{"compound": "Ru2B3C", "space_group": "Fmm2, No. 42", "method": "LDA", "remark": "doubtful: the cell and its end members may not have kept one structure", "enthalpy of mixing ΔH_mix from the Pmmn end members RuB2 and RuC2 [meV per atom]": 130.7}